{"compound": "interstitial H in amorphous In-Sn oxide (In:Sn = 9:1)", "system": "mean over sites", "method": "HISS", "remark": "a learned potential made the glass; not checked against measurements; leaves out levels buried in the valence band, so may be too shallow; some of its traps are shallow in r2SCAN, and may ionise in a larger cell", "filled Kohn-Sham defect level relative to the conduction band minimum (charge -1, as a hydroxyl beside two trapped electrons) [eV]": -0.83}